DFT results

DFT (r2SCAN) gives NbO2 (I41/amd) (+1.5% biaxial strain in the (001) plane) a density of states within about 0.2 eV of the Fermi level of 0.260 states/eV per atom.